## CrIrNi (010) surface (P21/m), slab thickness = 8.3 Å
vdW-DF-cx results
work function Φ: 5.02 eV

## Ti3W4, (0001) film, about 13 Å thick ({111} on the underlying cubic axes), with Re for the outermost W
HSE06 hybrid DFT results
work function Φ: 4.75 eV

## TaPd2 (100) surface (Immm), slab thickness = 7.1 Å
HSE06 hybrid DFT results
work function Φ: 4.45 eV

## Ti6Al2C, thin (111)-oriented layer, approximately 14 Å thick, indexed in the ordered unit cell, with In on the outermost Al sites
DFT (PBEsol) results
work function Φ: 4.46 eV

## MnFe3PtPd (Pmm2), (110) surface, 6.4 Å film
HSE06 hybrid DFT results
work function Φ: 4.47 eV

## LuCuAs2 (100) surface (P4/nmm), slab thickness = 7.6 Å
r2SCAN+SOC results
work function Φ: 4.18 eV

## YRhBi2 (100) surface (P4/nmm), slab thickness = 11.3 Å
DFT-LDA results
work function Φ: 4.20 eV

## Au2Ag3 (001) surface (Immm), slab thickness = 7.2 Å
v2-sregTM results
work function Φ: 4.23 eV

## Pd3Ni, (0001) film, about 9 Å thick
r2SCAN meta-GGA results
work function Φ: 5.15 eV

## Mo2Cr (0001) surface (P-3m1), slab thickness = 10.6 Å
r2SCAN meta-GGA results
work function Φ: 3.86 eV

## Ag4Zn (001) surface (C2/m), slab thickness = 9.0 Å
DFT (PBEsol) results
work function Φ: 4.22 eV

## NiCu3 (110) surface (P4/mmm), slab thickness = 7.1 Å
mBEEF results
work function Φ: 4.64 eV

## Mg2InBi (100) surface (Pmmn), slab thickness = 10.5 Å
DFT (PBEsol) results
work function Φ: 3.67 eV

## CaAg2Ga (10-10) surface (R-3m), slab thickness = 5.2 Å
r2SCAN+D3(BJ) results
work function Φ: 3.28 eV

## Ca3Pd2Ga3Ge (10-10) surface (P-62m), slab thickness = 18.8 Å
DFT (PBEsol) results
work function Φ: 2.92 eV

## HfNiP (11-20) surface (P63/mmc), slab thickness = 7.4 Å
r2SCAN meta-GGA results
work function Φ: 4.05 eV